First-principles data

## La3Ag4P4O2 (space group I4/mmm)
r2SCAN results
states at the Fermi level per eV per atom of its element (La 5d): 0.10
states at the Fermi level per eV per atom of its element (La 4f): 0.049
states at the Fermi level per eV per atom of its element (Ag 4d): 0.091
states at the Fermi level per eV per atom of its element (P 3p): 0.40
states at the Fermi level per eV per atom of its element (O 2p): 0.025

## Cu6CoO8 (space group Fm-3m)
r²SCAN+U results
nearest neighbours (Cu–O): 1.88 Å
nearest neighbours (Co–O): 2.20 Å